Computed values

Sr2TiMnO6 (P4/mmm), +1.6% biaxial strain in the (001) plane, other dimensions held by DFT-PBEsol (remark: not the ground state) => largest spin moment on one atom 2.608 μB, energy relative to the unstrained cell 7.226 meV/atom, mean in-plane stress, positive in tension 6.396 GPa
Bi2TiFeO6 (Amm2, orthorhombic), biaxial ε_∥ = -1.5%, (001) plane by DFT-PBE => largest spin moment on one atom 3.388 μB, energy relative to the unstrained cell 4.364 meV/atom, mean in-plane stress, positive in tension -2.827 GPa